Computed values

AgCl(100) [Fm$\bar{3}$m] grown on Sr$_2$TiO$_4$(001) [I4/mmm]; r²SCAN+rVV10 with HSE06 band edges; ΔE$_v$ (AgCl relative to Sr$_2$TiO$_4$): 0.944 eV; ΔE$_c$ (AgCl relative to Sr$_2$TiO$_4$): -0.231 eV
β-AlGaO$_3$/β-Ga$_{0.75}$Al$_{1.25}$O$_3$ heterojunction, coherently strained to (001)-oriented β-Al$_{0.5}$Ga$_{1.5}$O$_3$; a dielectric-dependent hybrid+SOC (remark: this method failed a lab check: barrier for holes); ΔE$_v$ (β-AlGaO3 relative to β-Ga0.75Al1.25O3): 0.102 eV
Ba$_4$As$_2$O(101) [I4/mmm] grown on 4H SiC(10$\bar{1}$0), fit 2; r²SCAN+rVV10 with HSE06 band edges; ΔE$_v$ (Ba$_4$As$_2$O relative to SiC): 0.589 eV; ΔE$_c$ (Ba$_4$As$_2$O relative to SiC): -1.42 eV
Im-3m Li(111) on P63/mmc Sm(0001); r²SCAN+rVV10; ideal work of separation: 1.31 J/m²; smallest cross-interface atomic separation: 2.97 angstrom; ΔΦ (Li relative to Sm): -0.479 eV
Ge$_2$Sb$_2$Te$_5$(0001) [P$\bar{3}$m1] grown on MoTe$_2$(0001) [P6$_3$/mmc]; r²SCAN+rVV10 with HSE06 band edges; ΔE$_v$ (Ge$_2$Sb$_2$Te$_5$ relative to MoTe$_2$): 0.637 eV; ΔE$_c$ (Ge$_2$Sb$_2$Te$_5$ relative to MoTe$_2$): -0.239 eV
ZrO$_2$(11$\bar{1}$) [P2$_1$/c] with a CaO$_2$(001) [I4/mmm] overlayer; r²SCAN+rVV10; ideal work of separation: 1.00 J/m²; smallest cross-interface atomic separation: 2.16 angstrom; interfacial dipole shift: -0.589 eV
vertical WTeSe/WSTe heterostructure of monolayers; r²SCAN+rVV10 with HSE06 band edges (remark: this method failed a lab check: barrier for holes); ΔE$_v$ (WSTe relative to WTeSe): 0.723 eV
P41212 MgAs4(100) on Cc Cu2SiSe3(010); r²SCAN+rVV10 with HSE06 band edges; ΔE$_v$ (MgAs$_4$ relative to Cu$_2$SiSe$_3$): 0.372 eV; ΔE$_c$ (MgAs$_4$ relative to Cu$_2$SiSe$_3$): 0.361 eV
LaMg$_3$(110) [Fm$\bar{3}$m] with a TaC(100) [Fm$\bar{3}$m] overlayer, fit 2; r²SCAN+rVV10; ideal work of separation: 1.98 J/m²; smallest cross-interface atomic separation: 2.16 angstrom; ΔΦ (TaC relative to LaMg$_3$): -0.00690 eV
F-43m AlAs(110) on P63/mmc WSe2(0001); r²SCAN+rVV10; ideal work of separation: 0.239 J/m²; smallest cross-interface atomic separation: 3.47 angstrom; interfacial dipole shift: 0.0148 eV
PtSe2 on PdSe2; HSE06 with r²SCAN's spin-orbit shift; calculated bandgap of PdSe$_2$: 2.25 eV; calculated bandgap of PtSe$_2$: 1.74 eV
Ag$_2$F(10$\bar{1}$0) [P$\bar{3}$m1] on GeTe(100) [Fm$\bar{3}$m]; r²SCAN+rVV10 with HSE06 band edges (remark: this method failed a lab check: a barrier's change between two metals on one substrate); n-SBH: 0.504 eV; p-SBH: -0.222 eV
P63/mmc NbSe2(0001) on Im-3m W(110); r²SCAN+rVV10; ideal work of separation: 2.14 J/m²; smallest cross-interface atomic separation: 2.54 angstrom; ΔΦ (NbSe$_2$ relative to W): 0.786 eV
Fm-3m TiN(100) on C2/m Ga2O3(100); r²SCAN+rVV10 with HSE06 band edges (remark: this method failed a lab check: a barrier's change between two metals on one substrate); n-SBH: -0.0758 eV; p-SBH: 4.24 eV; vs expt.: TiN on Ga2O3 (β): Schottky barrier for electrons 0.98 eV (3e+17 carriers per cm³, n-type, TiN by ALD at 350 C, ideality factor 1.09, I-V)
Mn$_3$Ga(001) [I4/mmm] with a VRh$_3$(100) [Pm$\bar{3}$m] overlayer; r²SCAN+rVV10; ideal work of separation: 5.78 J/m²; smallest cross-interface atomic separation: 2.67 angstrom; ΔΦ (VRh$_3$ relative to Mn$_3$Ga): 0.713 eV
Pm-3m TiRu(110) on P42/nmc ZrO2(100); r²SCAN+rVV10; smallest cross-interface atomic separation: 2.05 angstrom; interfacial dipole shift: 1.89 eV
4H-SiC covered by a-TaYO$_4$; r²SCAN with hybrid band edges (remark: a learned potential made the glass); ΔE$_v$ (4H-SiC relative to TaYO$_4$): 2.48 eV
PtS(100) [P4$_2$/mmc] grown on Sr$_2$PdO$_3$(001) [Immm]; r²SCAN+rVV10 with HSE06 band edges; ΔE$_v$ (PtS relative to Sr$_2$PdO$_3$): 0.472 eV; ΔE$_c$ (PtS relative to Sr$_2$PdO$_3$): 0.00861 eV
Imm2 Cu2SnTe3(010) on Pnnm CuSe2(101); r²SCAN+rVV10; ideal work of separation: 0.468 J/m²; smallest cross-interface atomic separation: 2.42 angstrom; ΔΦ (Cu$_2$SnTe$_3$ relative to CuSe$_2$): -0.881 eV
HfSe$_2$(0001) [P$\bar{3}$m1] with an YCuS$_2$(100) [Pnma] overlayer; r²SCAN+rVV10; ideal work of separation: 0.259 J/m²; smallest cross-interface atomic separation: 3.35 angstrom; interfacial dipole shift: 0.245 eV
chalcopyrite BeSiAs$_2$ (I$\bar{4}$2d, No. 122); a fit to the RPA's screening (on r²SCAN's bands); inverse screening length: 1.24 Å⁻¹
P63/mmc Ta2GaC(0001) on P21/c La2SiO5(010); r²SCAN+rVV10 (remark: this method failed a lab check: work of separation); ideal work of separation: 1.30 J/m²
CdTe(100) [F$\bar{4}$3m] with a FeF$_2$(001) [P4$_2$/mnm] overlayer; r²SCAN+rVV10; ideal work of separation: 0.684 J/m²; smallest cross-interface atomic separation: 2.37 angstrom; interfacial dipole shift: -0.0575 eV
Ba$_3$P$_4$(110) [Fdd2] with an Au(110) [Fm$\bar{3}$m] overlayer; r²SCAN+rVV10 (remark: this method failed a lab check: work of separation); ideal work of separation: 1.55 J/m²
vertical WS$_2$/PtTeS heterostructure of monolayers; r²SCAN+rVV10 with HSE06 band edges (remark: this method failed a lab check: barrier for holes); ΔE$_v$ (PtTeS relative to WS$_2$): -0.601 eV
vertical WSi$_2$N$_4$/SnSe$_2$ heterostructure of monolayers; r²SCAN+rVV10 with HSE06 band edges (remark: unreliable, as it has next to no gap; this method failed a lab check: barrier for holes); ΔE$_v$ (SnSe$_2$ relative to WSi$_2$N$_4$): -0.788 eV
PtSeS on Mo0.75W0.25Se2; r²SCAN+rVV10; interlayer binding energy: 16.2 meV Å⁻²; interface spacing: 3.40 angstrom; dipole-induced potential step at the interface: 0.142 eV
film of K2PtCl4(100) on La2GeI2(0001), coincidence cell 2; r²SCAN+rVV10 with HSE06 band edges; ΔE$_v$ (K$_2$PtCl$_4$ relative to La$_2$GeI$_2$): -0.0484 eV; ΔE$_c$ (K$_2$PtCl$_4$ relative to La$_2$GeI$_2$): 2.39 eV
W(110) [Pm$\bar{3}$n] on CdZnTe$_2$(112) [P$\bar{4}$m2] [zincblende (110)]; r²SCAN+rVV10 with HSE06 band edges (remark: this method failed a lab check: a barrier's change between two metals on one substrate); n-SBH: 0.692 eV; p-SBH: 0.837 eV
BaMg$_2$As$_2$(10$\bar{1}$1) [P$\bar{3}$m1] with a TaC(100) [Fm$\bar{3}$m] overlayer; r²SCAN+rVV10; smallest cross-interface atomic separation: 2.40 angstrom; interfacial dipole shift: 0.567 eV
Cu(100) [Fm$\bar{3}$m] with a Th(100) [Fm$\bar{3}$m] overlayer, fit 3; r²SCAN+rVV10; ideal work of separation: 2.86 J/m²; smallest cross-interface atomic separation: 2.78 angstrom; ΔΦ (Th relative to Cu): -1.01 eV
P63mc AlN(10-10) on P63mc BeO(10-10); r²SCAN+rVV10 with HSE06 band edges; ΔE$_v$ (AlN relative to BeO): 1.82 eV; ΔE$_c$ (AlN relative to BeO): -2.14 eV